Calculated properties

Within DFT (r2SCAN), hydrogen interstitial (H_i) in amorphous Ga-Zn oxide with Ga:Zn = 1:2 (site average) (remark: a learned potential made the glass; not checked against measurements; leaves out levels buried in the valence band, so may be too shallow; some of its traps are shallow in r2SCAN, and may ionise in a larger cell) is found to have a filled Kohn-Sham defect level relative to the conduction band minimum (charge -1, as a hydroxyl beside two trapped electrons) of -0.51 eV.